Simulation summary

amorphous SiO2 with 4.1 F per nm², etch step (*O)3SiF + COF2(g) → (*O)2SiF2 + *OCOF (COF2 breaking the Si-O back bond), at the Si that starts bonded to F at 1.56, O at 1.61, O at 1.62 and O at 1.64 Å, whose 1.64 Å bond breaks, 1.45 nm² cell; HSE06-D3(BJ)//r2SCAN+rVV10 with a CCSD(T) cluster correction (remark: r2SCAN+rVV10 missed its lab check on barriers; one patch of a glass that a learned potential made; one site of one small amorphous model; the surface is metastable, as it has a lower form); energy barrier from the adsorbed reactants to the transition state 2.06 eV; barrier height relative to the separated reactants 1.75 eV; reverse activation barrier 3.40 eV; overall energy barrier (largest rise from any state to a later one) 2.06 eV